Calculations on outward diffusion of S at the Si-terminated ZrSi2(021) surface (axes c < a < b, 1.6 S atoms/nm², from its most stable site 2.58 to 5.16 Å deep to that up to 2.58 Å deep) with rev-vdW-DF2 (remark: not checked against measurements; metastable, as a structure with a displaced host atom lies over 1 eV lower; a lower route may have been missed; the saddle leads to a state with a displaced host atom; not the effective barrier, as the route passes a lower minimum that would trap the atom) yield an energy of the saddle point relative to the starting site (without zero-point energy) of 0.11 eV.
With BEEF-vdW on rescaled rev-vdW-DF2 geometries, we obtain for N out-diffusion at the Si-terminated tetragonal WSi2(112) surface (nitrogen at 1.2 atoms per nm², moving from its lowest energy minimum at depths of 2.15 to 4.3 Å to its lowest at depths up to 2.15 Å) (remark: not checked against measurements; not the effective barrier, as the route passes a lower minimum that would trap the atom) an energy of the saddle point relative to the starting site (without zero-point energy) of 0.40 eV.
With rev-vdW-DF2, we obtain for O migration toward the Ni/Si-terminated (010) face of NiSi from just beneath it (lattice parameters ordered b < a < c, most weakly bound atom from the O adlayer of 5.2 atoms nm⁻² (3 per cell), remaining adatoms untouched on the surface, moving from its lowest-energy site at 2.15–4.3 Å depth to its lowest-energy site at 0–2.15 Å depth) (remark: not checked against measurements; metastable, as a structure with a displaced host atom lies lower; a whole plane shifted sideways, so it may depend on the slab's size; the saddle leads to a state with a displaced host atom; not the effective barrier, as the route passes a lower minimum that would trap the atom) an energy of the saddle point relative to the starting site (without zero-point energy) of 0.51 eV.
Calculations on inward migration of O at Si-terminated C49-TiSi2(021) (axes a < c < b, the most weakly bound atom of an adsorbed layer of 9.8 O atoms/nm² (8 per cell), with the others left on the surface, from its most stable site on the surface to that up to 2.37 Å deep) with rev-vdW-DF2 (remark: not checked against measurements; the real surface would probably be partly covered by its own adatoms; the layer reconstructs the surface, and other reconstructions may be lower; the highest saddle may be that of a move along the surface; not the effective barrier, as the route passes a lower minimum that would trap the atom) yield an energy of the saddle point relative to the starting site (without zero-point energy) of 1.02 eV.